Calculated properties

orthorhombic O$_{7}$PbSnV$_{2}$ (space group Ima2, No. 46) by r²SCAN => largest spin moment on one atom 1.780 μB
GeIn$_{2}$S$_{2}$Te$_{2}$, 2D slab by LDA => calculated band gap 0.00 eV
VMo3Ge4Si4 (space group Imm2), -1.2% biaxial strain in the (001) plane by SevenNet-0 (machine-learned potential) => volume 14.1 Å³ per atom
orthorhombic Br$_{2}$Ca, +2.4% biaxial strain in the (100) plane by PBE+SOC => hole mass (harmonic mean over directions) 0.816 m_e
monoclinic Co$_{2}$IrPt$_{5}$Si$_{8}$ (space group Cm, No. 8) by MACE-MPA-0 (machine-learned potential) => volume 14.3 Å³ per atom
Al3InP4 (space group P-43m), +0.5% biaxial strain in the (001) plane by GFN1-xTB (tight binding) => volume 22.7 Å³ per atom
hexagonal Li$_{2}$MgPb (space group P6$_{3}$/mmc, No. 194) by PW91 => shear modulus (Hill average) 20.23 GPa, Young's modulus (Hill average) 48.60 GPa, elastic constant C11 71.53 GPa, elastic constant C12 25.26 GPa, elastic constant C13 0.42 GPa, elastic constant C33 56.30 GPa
tetragonal BaEuHf$_{2}$O$_{6}$ (space group P4/mmm, No. 123), on the lattice of BaEuTi2O6 by PBEsol => net magnetic moment 0.70 μB per atom
Sn2Ge2Se3Te (space group P4/mmm) by WC (remark: doubtful: it includes the strain energy of another functional's geometry) => formation energy -0.26 eV per atom
monoclinic Ge$_{5}$N$_{8}$Si (space group Pm, No. 6), +1.6% biaxial strain in the (001) plane, other dimensions held by r²SCAN => mean distance to the nearest neighbour 1.822 Å, shortest distance from Si to its first shell of neighbours 1.746 Å, longest distance from Si to its first shell of neighbours 1.804 Å
tetragonal F$_{4}$NaNiRb (space group I4mm, No. 107), on the lattice of KNaNiF4 by PBEsol => largest spin moment on one atom 1.697 μB
tetragonal Ge$_{5}$Si$_{4}$Sn (space group I$\bar{4}$m2, No. 119), +1% uniaxial strain along [110], other dimensions held by PBEsol => mean distance to the nearest neighbour 2.437 Å, shortest distance from Sn to its first shell of neighbours 2.589 Å, longest distance from Sn to its first shell of neighbours 2.589 Å